Simulation summary

compound, symmetry, case, method, remark, principal ²⁷Al hyperfine coupling of smallest magnitude [MHz], aluminum-27 A-tensor principal value ranked second by magnitude [MHz], largest-magnitude principal value of the ²⁷Al hyperfine tensor [MHz]
aluminum nitride, -, "N_i center, charge +2, spin 1/2, about C1 symmetry, nucleus: Al with 4 N at 1.83 to 1.95 Å, 2.75 Å from the atom with the most spin", HSE06, the isotropic part lacks core polarization, 39.7, 40.0, 65.3
alpha-aluminum oxide, #167, "Sb_Al center, charge +1, spin 1/2, about C3 symmetry, nucleus: Al with 6 O at 1.84 to 1.98 Å, 3.25 Å from the atom with the most spin, mean of 3 alike", HSE06, this charge is never the stable one; the isotropic part lacks core polarization, -2.36, -3.39, -4.16